PBEsol predicts that an isolated sheet of Hf3 S1 Se5 has a mean nearest-neighbor separation of 2.595 Å, a vertical height h between the lowest and highest atoms of 3.162 Å, a length of lattice vector a of 6.385 Å, a mean interatomic distance between selenium and its 3 nearest neighbouring atoms of 2.656 Å and a mean interatomic distance between sulfur and its 3 nearest neighbouring atoms of 2.519 Å. PBEsol gives the (010) surface of IrPt [Pmmn] (5.8 Å film) a mean nearest-neighbor separation of 2.660 Å, a distance between the top and bottom atomic planes of the slab of 3.822 Å and a smallest interatomic separation of 2.630 Å. PBE gives the N2 Nb1 Ta1 (11-20) surface [P-6m2] (8.9 Å slab) a mean nearest-neighbor separation of 2.157 Å, a distance between the top and bottom atomic planes of the slab of 7.221 Å and a smallest interatomic separation of 2.048 Å. PBE+D3(BJ) gives an isolated sheet of gallium(II) sulfide [R-3m] (3L) a mean nearest-neighbor separation of 2.358 Å, a vertical height h between the lowest and highest atoms of 20.07 Å and a mean interlayer distance of 7.709 Å. PBE gives the tetragonal silver thiogallate (1 1 0) surface (6.1 Å slab) a mean nearest-neighbor separation of 2.321 Å, a distance between the top and bottom atomic planes of the slab of 4.860 Å and a smallest interatomic separation of 2.212 Å. PBEsol gives the (100) surface of TiTa [Cmmm] (4.9 Å film) a mean nearest-neighbor separation of 2.723 Å, a distance between the top and bottom atomic planes of the slab of 3.036 Å and a smallest interatomic separation of 2.707 Å. rev-vdW-DF2 predicts that an isolated sheet of I1 Lu1 P1 Tl1 [R3m] (3L) has a mean nearest-neighbor separation of 2.862 Å, a vertical height h between the lowest and highest atoms of 22.37 Å and a mean interlayer distance of 8.587 Å. PBEsol predicts that a (10-10) film of TaN (about 8 Å thick, with Nb for the outermost Ta) has a mean nearest-neighbor separation of 2.077 Å, a vertical height h between the lowest and highest atoms of 5.598 Å and a separation between a replacement atom and the closest atom in the rest of the thin film of 2.060 Å.